Relaxed structures from a DFT study of the gas-phase protolysis PtF6 + CH3CH2OH → Pt(CH3CH2O)F5 + HF

They can include metastable forms and fragments. Learned potentials proposed many of the starting structures.

A free molecule (2 C, 5 F, 5 H, 1 O and 1 Pt atoms, triplet), relaxed in ωB97X-D3(BJ):
14
pbc="F F F"
Pt 0.44 -1.067 1.504
C -0.934 1.242 -1.83
H -1.668 1.892 -1.331
H -1.472 0.468 -2.396
H -0.35 1.85 -2.535
C -0.002 0.615 -0.821
H 0.8 -0.03 -1.257
H 0.605 1.34 -0.226
O -0.662 -0.177 0.101
F 1.708 -1.534 0.206
F -0.471 -2.655 1.188
F 1.445 -1.92 2.839
F -0.812 -0.56 2.781
F 1.372 0.536 1.776

A free molecule (2 C, 5 F, 5 H, 1 O and 1 Pt atoms, singlet), relaxed in ωB97X-D3(BJ):
14
pbc="F F F"
Pt -0.122 1.891 -0.163
C 0.389 -2.316 0.517
H 1.485 -2.394 0.483
H -0.04 -3.16 -0.044
H 0.059 -2.389 1.564
C -0.074 -1.018 -0.099
H 0.19 -0.886 -1.178
H -1.184 -0.884 -0.14
O 0.417 0.095 0.55
F -0.488 2.448 1.572
F -0.606 3.586 -0.804
F -1.885 1.28 -0.343
F 1.642 2.457 -0.01
F 0.216 1.29 -1.906

The products' complex (2 C, 6 F, 6 H, 1 O and 1 Pt atoms, triplet), relaxed in ωB97X-D3(BJ):
16
pbc="F F F"
Pt 0.095 -1.651 0.939
F 1.056 1.693 1.49
F 0.743 -3.223 1.732
F 0.55 -0.69 2.499
F 1.795 -1.272 0.265
F -1.591 -1.991 1.629
F -0.31 -2.574 -0.627
C -0.711 1.79 -1.499
H -1.803 1.715 -1.612
H -0.276 2.085 -2.465
H -0.477 2.564 -0.754
C -0.119 0.472 -1.068
H -0.281 -0.372 -1.786
H 0.989 0.473 -0.954
O -0.646 0.02 0.13
H 0.985 0.962 2.081

The reactants' complex (2 C, 6 F, 6 H, 1 O and 1 Pt atoms, triplet), relaxed in ωB97X-D3(BJ):
16
pbc="F F F"
Pt 0.933 -1.837 1.264
F 2.739 -2.103 1.572
F 1.116 0.116 1.743
F 0.51 -2.246 3.02
F -0.886 -1.507 0.893
F 1.298 -1.367 -0.525
F 0.747 -3.639 0.797
C -1.245 1.963 -1.736
H -1.725 1.39 -2.543
H -0.515 2.653 -2.183
H -2.016 2.553 -1.219
C -0.567 1.019 -0.777
H -1.223 0.219 -0.334
H 0.18 0.312 -1.237
O 0.068 1.618 0.267
H 0.587 0.857 0.997

An intermediate (2 C, 6 F, 6 H, 1 O and 1 Pt atoms, triplet), relaxed in ωB97X-D3(BJ):
16
pbc="F F F"
Pt 1.601 -0.906 -1.519
F 1.891 -0.247 0.197
F 0.798 0.967 -2.163
F 0.003 -1.699 -1.006
F 1.358 -1.504 -3.263
F 3.167 -0.031 -2.082
F 2.454 -2.484 -1.05
C -2.03 0.901 2.252
H -2.274 0.183 3.052
H -2.971 1.301 1.845
H -1.464 1.734 2.697
C -1.215 0.226 1.158
H -0.279 -0.234 1.547
H -1.748 -0.646 0.713
O -0.866 1.03 0.104
H 1.574 1.407 -2.482
